{"compound": "CuSn2GaO4", "space_group": "C2/m", "system": "uniaxially strained by +3% along [001]", "method": "r2SCAN", "min. optical phonon freq. at Γ (imag. as negative) [cm^-1]": 78.04}
{"compound": "BaRuF6", "space_group": "R-3m", "method": "optPBE-vdW", "min. optical phonon freq. at Γ (imag. as negative) [cm^-1]": -38.51}
{"compound": "Ta4WMo", "space_group": "Amm2", "method": "PET-OMat-S (machine-learned potential)", "B_0 [GPa]": 211}
{"compound": "In5NP2As2", "space_group": "R3m", "method": "LDA", "mean atomic volume [A^3/atom]": 23.9}